Calculated properties

## grain boundary diffusion of Si along the Σ7 (321)[-111] symmetric tilt boundary in fcc Ir
PBEsol results
remark: the same calculation in r2SCAN missed its lab check
activation energy including any defect formation (along [-111]): 2.52 eV
activation energy including any defect formation (along [1-45]): 2.67 eV
activation energy in the easiest direction minus the bulk's: -1.09 eV
activation energy in the easiest direction minus the bulk's, plus the segregation energy: -2.04 eV